Formula & Symmetry & Method & Result \\
\hline
MgNiAu6 & P4/mmm & DFT (r2SCAN) & electrons per atom (filled shells, Ni 3d) 9.0; band centre from the Fermi level (filled shells, Ni 3d) -0.81 eV; electrons per atom (filled shells, Au 5d) 9.8; band centre from the Fermi level (filled shells, Au 5d) -4.68 eV \\
Sr3Pt2Au & Cmmm & DFT (r2SCAN) & width of hyperbolic range 0.00 eV; mean interband ε2 from 800 to 2500 nm 8.6 \\
SrEuTiO4 & I4mm & DFT (r2SCAN) & volume 13.4 Å³/atom \\
LaB4 & P4/mbm & DFT (r2SCAN) & states at the Fermi level 0.11 per eV per atom \\